[SevenNet-l3i5 (machine-learned potential)] Y2Sb (P4/nmm): volume = 28 Å^3/atom
[PBEsol] ordered Ge0.8Sn0.2 (C2/m): volume = 25 Å^3/atom